r²SCAN+rVV10 gives the etch step *GaCl + Cl2(g) → *GaCl-Cl + Cl (on 1 N), where Cl is shared with Ga (Cl2 splitting its Cl-Cl bond; once the site has reacted with 1 Cl2) on unpassivated GaN(10-10) surface (0.99 nm² cell) (remark: the saddle covers only a later part of the step) a gallium-chlorine distance in the transition-state geometry, for the bond that forms of 2.50 Å, a Cl-Cl distance at the transition state, a bond that the reaction breaks of 3.47 Å and a lower bound for the TS imaginary mode (magnitude) of 51 cm-1.